We ran WC on tetragonal Nb-Pd-Ag compound NbPdAg [I4mm, no. 107] and found that its mean Fermi velocity ⟨vF⟩ is 1.902 10⁵ m/s. When rhombohedral Cr-Ru-Ir-Ga compound CrRuIrGa [R3m, no. 160] (under uniaxial strain of +2% in the [1-100] direction) is calculated with HSEsol (remark: doubtful: the result may have an error that comes from the set-up or the analysis), the largest local magnetic moment (spin contribution) is 2.665 Bohr magnetons. When monoclinic Mg2Zn4Se5Te [Cm, no. 8] (under biaxial strain of +2% in the (100) plane) is calculated with HSE06, the length of lattice vector a is 21.32 Å, the cell length b is 4.228 Å, the cell parameter along the c axis is 7.310 Å, the crystal density is 4.464 g/cm^3, the mean nearest-neighbour (NN) spacing is 2.523 Å and the shortest Mg–neighbor distance in the first coordination shell is 2.555 Å. When trigonal BaLaPd2P2 (barium lanthanum palladium phosphide) [P-3m1, no. 164] (under biaxial strain of -3.6% in the (0001) plane) is calculated with LDA, the N(E) within ~0.2 eV of EF is 0.299 states/eV per atom. When tetragonal CdHg2ZnTe4 (cadmium mercury zinc telluride) [I-4, no. 82] (under biaxial strain of -0.8% in the (001) plane) is calculated with Stillinger-Weber (force field), the E_strained − E_unstrained is 0.739 meV per atom and the mean in-plane stress σ∥ (positive = tensile) is -0.458 GPa. When tetragonal Ti-Pt-Al compound TiPt2Al5 [I4/mmm, no. 139] is calculated with HSE06, the heat of formation is -0.8 eV/atom. We ran PBEsol on tetragonal Y2Co5P2 (yttrium cobalt phosphide) [P4/mmm, no. 123] (under biaxial strain of +1.5% in the (001) plane) and found that its magnetic moment is 0.1 Bohr magnetons per atom. When ScIrCoGe [F-43m] is calculated with PBEsol+DMFT, the max. long-lived d moment (PM state) is 0.838 Bohr magnetons, the highest instantaneous on-site magnetic moment of the d electrons is 1.539 Bohr magnetons and the quasiparticle mass enhancement 1/Z is 2.638. When trigonal Mg3Cd3Se2Te4 [P3m1, no. 156] is calculated with r2SCAN, the θD from elastic constants is 186.0 K. We ran vdW-DF-cx on cubic K3MoS4 (potassium molybdenum sulfide) [I-43m, no. 217] and found that its N(E) within ~0.2 eV of EF is 0.603 states/eV per atom, its spin polarization near EF is 49.13 % and its largest local magnetic moment (spin contribution) is 0.477 Bohr magnetons. We ran PBEsol on LaFe2BiO6 [R-3] (remark: not the ground state) and found that its largest local magnetic moment (spin contribution) is 3.866 Bohr magnetons. We ran HSE06 on tetragonal CaGa2Sb (calcium gallium antimonide) [P4/mmm, no. 123] and found that its calculated energy gap is 0.0 eV. When orthorhombic CrMnSb2O8 [Cmmm, no. 65] (strained +1.5% in shear between [010] and [100]) is calculated with r2SCAN, the mean nearest-neighbour (NN) spacing is 1.974 Å, the shortest Sb–neighbor distance in the first coordination shell is 1.973 Å and the first-shell Sb bond distance (max.) is 2.016 Å. We ran HSE06+D3(BJ) on orthorhombic LuSe5 (lutetium selenide) [Cmcm, no. 63] (at 4.5 GPa) and found that its N(E) within ~0.4 eV of EF is 0.319 states/eV per atom. When triclinic C4H6N4O3S2 [P-1, no. 2] (at 1 GPa) is calculated with r2SCAN+D3(BJ), the calculated energy gap is 3.5 eV. When rhombohedral SnSi8C [R3m, no. 160] is calculated with PBEsol, the θD from elastic constants is 466.2 K. We ran r2SCAN on monoclinic Mn-Ni compound MnNi2 [C2/m, no. 12] (under uniaxial strain of +1.5% in the [010] direction) and found that its calculated energy gap is 0.0 eV. We ran r2SCAN on CoIrGe2 [P21] (-0.8% uniaxial strain along [001]) and found that its N(E) within ~0.2 eV of EF is 0.343 states/eV per atom, its E_strained − E_unstrained is 0.222 meV per atom and its σ (uniaxial, tension positive) is -0.628 GPa. When monoclinic ordered Hf0.25Ti0.75O2 [Cm, no. 8] (under biaxial strain of +2% in the (100) plane) is calculated with r2SCAN, the first-shell Hf bond distance (max.) is 2.104 Å and the strain along the (100) plane normal is -2.473 %. We ran HSE06+BSE on orthorhombic Na3BrI2 [Imm2, no. 44] and found that its ground-state direct-exciton binding energy is 0.841 eV, its lowest dipole-allowed exciton energy is 3.973 eV and its 589 nm refractive index with excitonic contributions included is 1.853. When tetragonal Mn-Co-Ni compound MnCo2Ni9 [P4/mmm, no. 123] is calculated with HSE03, the magnetic moment is 1.3 Bohr magnetons per atom. When Pr2CuN3 [Immm] is calculated with HSE06, the calculated energy gap is 0.0 eV. We ran PBEsol on AgTlVF6 [F-43m] (-1.5% biaxial strain in the (111) plane) (remark: doubtful: the average over energy may be far from the value at the Fermi level itself, and can even change the other way) and found that its N(E) within ~0.2 eV of EF is 0.914 states/eV per atom. When tetragonal Lu-Cu compound LuCu4 [I4/m, no. 87] is calculated with BEEF-vdW, the cell volume per atom is 15 Å3/atom. We ran PBEsol on tetragonal Ba-Ag-Pd-Al compound Ba2AgPd3Al4 [P-4m2, no. 115] and found that its cell volume per atom is 21 Å3/atom. When trigonal Sc3TeS2 [P-3m1, no. 164] (-2.25% biaxial strain parallel to (0001), zero out-of-plane strain) is calculated with rev-vdW-DF2, the N(E) within ~0.4 eV of EF is 0.574 states/eV per atom, the E_strained − E_unstrained is 10.51 meV per atom and the mean in-plane stress σ∥ (positive = tensile) is -3.444 GPa. When tetragonal Np2Te5 (neptunium telluride) [P42/nmc, no. 137] (under uniaxial strain of +1.5% in the [110] direction) is calculated with PET-OMat-S (machine-learned potential), the cell volume per atom is 30 Å3/atom. When cubic ordered Sr0.25Ca0.75Po [Pm-3m, no. 221] is calculated with r2SCAN, the C44 is 16.57 GPa, the Poisson's ratio (Voigt–Reuss–Hill average) is 0.236, the isotropic aggregate VP is 3.267 km s⁻¹, the vt (polycrystal) is 1.920 km s⁻¹ and the θD from elastic constants is 191.1 K. When orthorhombic Ni2Pd4Ge3 (nickel palladium germanide) [Amm2, no. 38] (under biaxial strain of +1% in the (001) plane) is calculated with SG4, the calculated energy gap is 0.0 eV. When rhombohedral SnGe3Se2Te2 [R3m, no. 160] (under uniaxial strain of -1.5% in the [1-100] direction) is calculated with r2SCAN+rVV10, the cell volume per atom is 26 Å3/atom. We ran r2SCAN on monoclinic Sr2CuSb2O8 [C2/m, no. 12] (fixed Sr2CuP2O8 cell) and found that its largest local magnetic moment (spin contribution) is 0.631 Bohr magnetons and its median photon energy of the optical transitions is 8.827 eV. We ran AM05 on tetragonal Ag-Cu compound AgCu [P4/mmm, no. 123] (under uniaxial strain of -2% in the [100] direction) (remark: doubtful) and found that its mean Fermi velocity ⟨vF⟩ is 11.47 10⁵ m/s.